Simulation summary

Q: What does DD-PBE0 on HSE06 geometries give for Au on Al's site in wurtzite AlN (P63mc) (charge -1, spin 1/2, about C3v symmetry, nucleus: Al with 4 N at 1.89 to 1.91 Å, 4.96 Å from the atom with the most spin) (remark: the isotropic part lacks core polarization)?
A: The isotropic ²⁷Al HFCC is 11.7 MHz and the b(²⁷Al) = (A$_{∥}$ − A$_{iso}$)/2 is 1.50 MHz.